Simulation summary

r2SCAN+rVV10 predicts that the reaction O-H* + Ru(EtCp)2 → O-Ru(EtCp)* + EtCpH (Ru(EtCp)2 = bis(ethylcyclopentadienyl)ruthenium) at a full inhibitor layer of benzotriazole (bound by benzotriazole + OH* → C6H4N3* + H2O; 2.1 per nm²) on amorphous SiO<sub>2</sub> surface bearing 4.1 OH groups per nm² (1.45 nm² surface unit cell) (remark: not checked against measurements; an unconfirmed saddle; one patch of a glass that a learned potential made; the slab has a lower form) has a transition-state energy relative to the separated reactants of 1.44 eV and a barrier height measured from the adsorbed state of 2.49 eV.
harmonic transition-state theory on r2SCAN+rVV10//rev-vdW-DF2 gives the surface reaction HI_ad → H_ad + I_ad on Mo(110) in the presence of 10.7 preadsorbed O per nm² (1.12 nm² surface supercell) (remark: the same calculation in rev-vdW-DF2 missed its lab check on clean surfaces' barriers; the layer has a lower arrangement that the search missed; any barrier to entering the layer is left out; the saddle is mainly another motion than the bond's breaking) a log10 of the reactive uptake coefficient at 300 °C, excluding site blocking by the layer of 0.0.
HSE06 on r2SCAN+rVV10 geometries gives an isolated slab with 3 metal-atom layers built from bulk P21/c HfO<sub>2</sub> in the (110) orientation (adsorbate-free) (remark: not checked against measurements; it may have no barrier to the lower form; only metastable; the k-mesh can miss a band edge) an IP (surface with the higher vacuum level) of 6.20 eV, an ionisation energy I measured to the lower of the slab's two vacuum levels of 6.07 eV, an electron affinity of the surface with the higher vacuum level of 1.81 eV, an EA (lower-vacuum-level face) of 1.69 eV and a calculated band gap (counting any surface states) of 4.38 eV.
HSE06 on r2SCAN geometries predicts that an O atom (bonded to 2 In, 1 Ga and 1 Zn; 3.88 Å from the defect) at an O vacancy holding one H (charge +1; as H on metal; the missing O was bonded to 2 In and 1 Zn; nearest metals Zn at 1.9 Å, In at 2.1 Å, In at 2.3 Å, Ga at 3.2 Å and Ga at 3.3 Å) in amorphous InGaZnO4 (cooled at 270 K/ps) (remark: such values missed their lab check; a learned potential made the glass) has a C_Q(¹⁷O) of 1.83 MHz.
HSE06-D3//r2SCAN+rVV10 predicts that SiH3(NMe2) adsorbed on bare β-Ga2O3(010) (molecular adsorbate, areal density 0.73 nm⁻²) (remark: not checked against measurements; the surface is metastable, as it has a lower form; at best metastable, as a reacted form is lower in r2SCAN+rVV10) has an E<sub>slab</sub>+ads − E<sub>slab</sub> − E<sub>ads</sub>,free of -2.58 eV.
vdW-DF2 gives EtCOOH adsorbed on Ru(0001), with a full layer of H in fcc hollows (molecular adsorbate, areal density 0.99 nm⁻²) (remark: not checked against measurements) an E<sub>slab</sub>+ads − E<sub>slab</sub> − E<sub>ads</sub>,free of -0.37 eV.
harmonic transition-state theory on RPBE//rev-vdW-DF2 gives the Al(CH<sub>3</sub>)<sub>2</sub>Cl* + RhF<sub>6</sub>* → Al(CH<sub>3</sub>)<sub>2</sub>ClF* + RhF<sub>5</sub>* step on the (110) surface of RhAl with mixed Al/Rh termination (remark: no saddle, as the path falls straight to the products; further bonds break past the saddle) a log10 k<sub>b</sub> (s⁻¹ per site, unit coverages) at 300 °C of -21.1.
r2SCAN+rVV10 gives the etch step (*Si)2GeCl2 + Cl(g) → (*Si)GeCl3 + *Si• (Cl• breaking the Ge-Si back bond, from the Ge side; once the site has reacted with 1 Cl2) on Si0.5Ge0.5(100)-(2×1), with one Cl on each dimer atom (at a site where one Ge atom starts bonded to Cl at 2.14, Cl at 2.24, Si at 2.37, Si at 2.46 Å, 1.22 nm² cell) (remark: includes the strain of a crowded layer; one random arrangement of the alloy; the path was followed in a higher electronic state; without the halogen atom's spin-orbit coupling) a ΔZPE of reaction (separated reactants → product) of 0.03 eV.
r2SCAN + Landauer transport gives the fcc Ir(111) – a-TaN – fcc Ir(111) junction, a-TaN melt-quenched and about 10 Å thick (most stable of 3 small sampled cells, bottom-to-top order, close-packed rows aligned, the two electrodes aligned) (remark: this method missed its lab check on sharp joins of pure metals; a learned potential made the glass; the film is partly ordered) an area-normalized resistance of 6.48 fΩ m², a ⟨R⟩, average electron reflection probability of 92.5 % and an area-normalised Landauer conductance, G/A of 0.1427 ×10¹⁵ S/m².
r2SCAN (VASP) predicts that O on Si's site at the intrinsic stacking fault on (111) in Si (Fd-3m) (charge 0, relative to its site in the bulk) (remark: not checked against measurements) has a site energy at 0.4 Å from the fault center (hexagonal stacking) of -0.047 eV, a site energy at 2.8 Å from the fault center (hexagonal stacking) of 0.041 eV, a site energy at 3.6 Å from the fault center (cubic stacking) of -0.030 eV, a site energy at 5.9 Å from the fault center (cubic stacking) of 0.034 eV and a site energy at 9.8 Å from the fault center (cubic stacking) of 0.002 eV.
r2SCAN on r2SCAN+rVV10 geometries gives the adsorbed product of the step O-H* + HfI4 → O-HfI3* + HI on hydroxylated α-Al2O3(0001), with 15.3 bridging OH per nm² (coverage 0.73 per nm²) (remark: the product may have lower forms) an adsorbate-induced vacuum level shift relative to the adsorbate-free surface of 1.76 eV.
RPBE on rescaled PBEsol geometries gives the (5 5 -1) face of RuAl (Pm-3m) (off-axis (110), non-reconstructed, step termination of second-lowest PBEsol energy at midpoint μ, min. coordination 7 at Ru, Al deficiency of 0.5 atoms/period after accounting for bulk and terraces) (remark: not checked against measurements) a work function of 4.58 eV.
ωB97M-V//ωB97X-D3(BJ) gives the gas-phase dissociation Mo(CO)3⁺ → Mo(CO)2 + CO⁺ (remark: not checked against measurements; unsure, as CCSD(T) disagrees; a ground state's spin is unsure) a 0 K dissociation energy of 8.87 eV.
r2SCAN gives CaCo<sub>2</sub>Si<sub>2</sub> (I4/mmm) (relaxed using the r2SCAN functional) an areal ballistic conductance for transport normal to the (001) plane of 0.543 ×10¹⁵ S/m², an areal ballistic conductance for transport normal to the (100) plane of 0.425 ×10¹⁵ S/m², an areal ballistic conductance for transport normal to the (110) plane of 0.416 ×10¹⁵ S/m², an areal ballistic conductance for transport normal to the (101) plane of 0.449 ×10¹⁵ S/m² and an areal ballistic conductance for transport normal to the (111) plane of 0.424 ×10¹⁵ S/m².
HSE06 on r2SCAN+rVV10 geometries gives Sc-Nb co-doped m-Hf<sub>0.5</sub>Zr<sub>0.5</sub>O<sub>2</sub> (P21/c), 12.5 cat% Sc and 12.5 cat% Nb (cell and ions relaxed to zero stress, single Hf<sub>12</sub>Zr<sub>12</sub>Sc<sub>4</sub>Nb<sub>4</sub>O<sub>64</sub> SQS cell) (remark: not checked against measurements) a calculated band gap (counting any defect levels) of 4.35 eV.
r2SCAN+rVV10 with PBEsol's Born charges and ε∞ gives TiO<sub>2</sub> in the rutile structure with Si occupying 2 of the Ti sites in 8 formula units (single SQS, relaxed to zero stress, space group Cm, ideal rutile axes a ≤ b, single domain, 0 K, constant strain) (remark: this method missed its lab check; the cell is polar, so this may be a frozen ferroelectric's response; undoped rutile TiO2 comes out much too soft) a directionally averaged static relative permittivity ε<sub>r</sub> of 73.6, a total (electronic + ionic) dielectric constant along a of 85.5, a static dielectric constant along b of 85.5 and a static dielectric constant along c of 49.7.